amorphous InGaZnO4 (cooled at 270 K/ps), Zn atom (bonded to 5 O at 1.95 to 2.31 Å), defect-free, quenched sample 7 by LAK on r2SCAN geometries (remark: such values missed their lab check; a learned potential made the glass) -> ⁶⁷Zn NMR quadrupolar coupling parameter C_Q -13.8 MHz